gas-phase reaction Si(OH)(OMe)3 → Si(OMe)3 + OH by r2SCAN-D4//PBE0-D3(BJ) (remark: not checked against measurements) -> ΔH_diss(298 K) of the bond 548.5 kJ/mol
gas-phase reaction Hf(NH2)3(NMe2) → Hf(NH2)2(NMe2) + NH2 by r2SCAN-D4//PBE0-D3(BJ) (remark: not checked against measurements; a structure keeps a stray imaginary mode) -> ΔH_diss(298 K) of the bond 416.9 kJ/mol
gas-phase reaction MoF2(OH)3 → MoF(OH)3 + F by ωB97M(2)//PBE0-D3(BJ) -> ΔH_diss(298 K) of the bond 440.4 kJ/mol
gas-phase reaction SnMe3(SiH3) → SnMe3 + SiH3 by PBE0-D3(BJ) -> ΔH_diss(298 K) of the bond 274.2 kJ/mol, entropy of reaction at 298 K and 1 bar 160 J/(mol K)
gas-phase reaction B(NMe2) → B + NMe2 by r2SCAN-D4//PBE0-D3(BJ) (remark: not checked against measurements) -> ΔH_diss(298 K) of the bond 485.7 kJ/mol
gas-phase reaction Co(CO)2(NO)(PH3) → Co(CO)(NO)(PH3) + CO by r2SCAN-D4//PBE0-D3(BJ) (remark: this method missed its lab check; the functionals disagree widely; the program warned about an electronic state) -> ΔH_diss(298 K) of the bond 201.3 kJ/mol
gas-phase reaction Zn(SiMe3)Cl → ZnCl + SiMe3 by CCSD(T)//PBE0-D3(BJ) -> ΔH_diss(298 K) of the bond 313.7 kJ/mol
the gas-phase reaction AsH2(NCO) → AsH2 + NCO by PBE0-D3(BJ) (remark: not checked against measurements) -> ΔH_diss(298 K) of the bond 309.4 kJ/mol, entropy of reaction at 298 K and 1 bar 148 J/(mol K)
gas-phase reaction GaMe2(CH2tBu) → GaMe2 + CH2tBu by PBE0-D3(BJ) (remark: not checked against measurements) -> ΔH_diss(298 K) of the bond 292.3 kJ/mol, entropy of reaction at 298 K and 1 bar 186 J/(mol K)
gas-phase reaction AlMe2(NMe2) → AlMe(NMe2) + Me by PBE0-D3(BJ) (remark: not checked against measurements) -> ΔH_diss(298 K) of the bond 335.3 kJ/mol, entropy of reaction at 298 K and 1 bar 155 J/(mol K)
gas-phase reaction Al(OH)2 → Al(OH) + OH by CCSD(T)//PBE0-D3(BJ) (remark: not checked against measurements) -> ΔH_diss(298 K) of the bond 329.1 kJ/mol
gas-phase reaction TaF3Cl2 → TaF3Cl + Cl by r2SCAN-D4//PBE0-D3(BJ) -> ΔH_diss(298 K) of the bond 414.8 kJ/mol
gas-phase reaction InCl2(OSiH3) → InCl(OSiH3) + Cl by r2SCAN-D4//PBE0-D3(BJ) (remark: not checked against measurements) -> ΔH_diss(298 K) of the bond 353.1 kJ/mol
gas-phase reaction IrCp(cod) → IrCp + cod, cod: 1,5-cyclooctadiene by r2SCAN-D4//PBE0-D3(BJ) (remark: not checked against measurements) -> ΔH_diss(298 K) of the bond 494.7 kJ/mol
gas-phase reaction Mg(dmp)2 → Mg(dmp) + dmp, dmp: 3-dimethylaminopropyl by ωB97M(2)//PBE0-D3(BJ) (remark: not checked against measurements) -> ΔH_diss(298 K) of the bond 323.7 kJ/mol
gas-phase reaction Sr(tfac)2 → Sr(tfac) + tfac, tfac: trifluoroacetylacetonato by ωB97M-V//PBE0-D3(BJ) (remark: not checked against measurements) -> ΔH_diss(298 K) of the bond 515.4 kJ/mol, reaction Gibbs free energy at 298 K and 1 bar 456 kJ/mol, reaction Gibbs free energy at 500 K and 1 bar 413 kJ/mol, reaction Gibbs free energy at 700 K and 1 bar 369 kJ/mol
the gas-phase reaction ReF6 → ReF5 + F by ωB97M-V//PBE0-D3(BJ) (remark: spin-orbit coupling is treated only roughly) -> ΔH_diss(298 K) of the bond 367.3 kJ/mol, reaction Gibbs free energy at 298 K and 1 bar 323 kJ/mol, reaction Gibbs free energy at 500 K and 1 bar 292 kJ/mol, reaction Gibbs free energy at 700 K and 1 bar 263 kJ/mol
gas-phase reaction AlBr3(PMe3) → AlBr3 + PMe3 by CCSD(T)//PBE0-D3(BJ) -> ΔH_diss(298 K) of the bond 150.0 kJ/mol
gas-phase reaction PtBr4 → PtBr3 + Br by r2SCAN-D4//PBE0-D3(BJ) (remark: not checked against measurements; the functionals disagree widely; a ground state's spin is unsure) -> ΔH_diss(298 K) of the bond 184.3 kJ/mol
gas-phase reaction Zn(OtBu)2 → Zn(OtBu) + OtBu by r2SCAN-D4//PBE0-D3(BJ) (remark: not checked against measurements) -> ΔH_diss(298 K) of the bond 340.1 kJ/mol
gas-phase reaction Ti(NMe2)4 → Ti(NMe2)3 + NMe2 by CCSD(T)//PBE0-D3(BJ) (remark: not checked against measurements) -> ΔH_diss(298 K) of the bond 350.7 kJ/mol
gas-phase reaction BiMe3 → BiMe2 + Me by r2SCAN-D4//PBE0-D3(BJ) (remark: not checked against measurements) -> ΔH_diss(298 K) of the bond 195.4 kJ/mol
gas-phase reaction FeCl → Fe + Cl by CCSD(T)//PBE0-D3(BJ) (remark: a ground state's spin is unsure; a large T1 diagnostic) -> ΔH_diss(298 K) of the bond 290.2 kJ/mol
gas-phase reaction SI → S + I by ωB97M(2)//PBE0-D3(BJ) (remark: not checked against measurements; spin-orbit coupling is treated only roughly) -> ΔH_diss(298 K) of the bond 210.4 kJ/mol
gas-phase reaction Pb(NMe2) → Pb + NMe2 by ωB97M-V//PBE0-D3(BJ) (remark: not checked against measurements; spin-orbit coupling is treated only roughly) -> ΔH_diss(298 K) of the bond 134.9 kJ/mol, reaction Gibbs free energy at 298 K and 1 bar 99 kJ/mol, reaction Gibbs free energy at 500 K and 1 bar 75 kJ/mol, reaction Gibbs free energy at 700 K and 1 bar 51 kJ/mol
gas-phase reaction Ta(SiH3)Cl4 → Ta(SiH3)Cl3 + Cl by ωB97M-V//PBE0-D3(BJ) -> ΔH_diss(298 K) of the bond 368.6 kJ/mol, reaction Gibbs free energy at 298 K and 1 bar 327 kJ/mol, reaction Gibbs free energy at 500 K and 1 bar 299 kJ/mol, reaction Gibbs free energy at 700 K and 1 bar 272 kJ/mol
the gas-phase reaction GeMe3(NH2) → GeMe2(NH2) + Me by r2SCAN-D4//PBE0-D3(BJ) -> ΔH_diss(298 K) of the bond 297.1 kJ/mol
gas-phase reaction GaCl(OH)2 → Ga(OH)2 + Cl by ωB97M-V//PBE0-D3(BJ) (remark: not checked against measurements) -> ΔH_diss(298 K) of the bond 414.9 kJ/mol, reaction Gibbs free energy at 298 K and 1 bar 375 kJ/mol, reaction Gibbs free energy at 500 K and 1 bar 348 kJ/mol, reaction Gibbs free energy at 700 K and 1 bar 321 kJ/mol
gas-phase reaction Sb(iBu)3 → Sb(iBu)2 + iBu by ωB97M-V//PBE0-D3(BJ) -> ΔH_diss(298 K) of the bond 239.3 kJ/mol, reaction Gibbs free energy at 298 K and 1 bar 177 kJ/mol, reaction Gibbs free energy at 500 K and 1 bar 133 kJ/mol, reaction Gibbs free energy at 700 K and 1 bar 88 kJ/mol
gas-phase reaction BiH2(nPr) → BiH2 + nPr by ωB97M-V//PBE0-D3(BJ) (remark: not checked against measurements) -> ΔH_diss(298 K) of the bond 191.3 kJ/mol, reaction Gibbs free energy at 298 K and 1 bar 139 kJ/mol, reaction Gibbs free energy at 500 K and 1 bar 103 kJ/mol, reaction Gibbs free energy at 700 K and 1 bar 67 kJ/mol
gas-phase reaction In(NH2) → In + NH2 by CCSD(T)//PBE0-D3(BJ) (remark: not checked against measurements; spin-orbit coupling is treated only roughly) -> ΔH_diss(298 K) of the bond 296.3 kJ/mol
gas-phase reaction InF(OH)2 → InF(OH) + OH by ωB97M-V//PBE0-D3(BJ) (remark: not checked against measurements) -> ΔH_diss(298 K) of the bond 341.6 kJ/mol, reaction Gibbs free energy at 298 K and 1 bar 295 kJ/mol, reaction Gibbs free energy at 500 K and 1 bar 263 kJ/mol, reaction Gibbs free energy at 700 K and 1 bar 231 kJ/mol